DFT results

DFT-PBE run on CdSnO2 [P4/mmm] (remark: doubtful: it includes the strain energy of another functional's geometry) finished: formation energy per atom = -0.9 eV per atom
WC run on KMgSb [P63mc] (remark: doubtful: it includes the strain energy of another functional's geometry) finished: formation energy per atom = -0.4 eV per atom
vdW-DF-C09 run on cinnabar-type HgO finished: formation energy per atom = -0.8 eV per atom; vs experiment: formation enthalpy -90.5 kJ/mol, or -0.469 eV/atom (yellow, hexagonal)
PBE+D3 run on LiCH3S3 [Pna21] (remark: doubtful: it includes the strain energy of another functional's geometry) finished: formation energy per atom = -0.3 eV per atom